| formula | space group | case | functional | result |
|---|---|---|---|---|
| W4Mo | Fmmm | +2.4% uniaxial strain along [010] | DFT-r2SCAN | min. optical phonon freq. at Γ (imag. as negative) 83.27 cm-1 |
| Li4SrSb2 | R-3m, #166 | - | DFT-r2SCAN | V/N 23.3 Å3/atom |